{"formula": "diamond cubic Si", "sg": "Fd-3m", "case": "Ge on Si's site next to interstitial Si, charge -1, spin 1/2, about Cs symmetry, nucleus: Si with 4 Si at 2.35 to 2.47 Å and 1 Ge at 2.53 Å, 2.53 Å from the atom with the most spin, mean of 2 alike", "xc": "HSE", "remark": "probably depends on the cell's size; sensitive to the k-mesh; the isotropic part lacks core polarization", "isotropic ²⁹Si hyperfine coupling a [MHz]": 21.3, "axial ²⁹Si hyperfine coupling b (A∥ = a + 2b) [MHz]": 0.69}
{"formula": "4H-silicon carbide", "case": "B-on-C substitution adjacent to a missing C atom, 4H polytype, charge 0, spin 1/2, on the quasi-cubic site of C and the quasi-cubic site of C, about C1 symmetry, nucleus: Si with 3 C at 1.85 to 1.91 Å, with the most spin", "xc": "r2SCAN on HSE06 geometries", "remark": "the isotropic part lacks core polarization", "isotropic ²⁹Si hyperfine coupling a [MHz]": -205, "axial ²⁹Si hyperfine coupling b (A∥ = a + 2b) [MHz]": -24.4}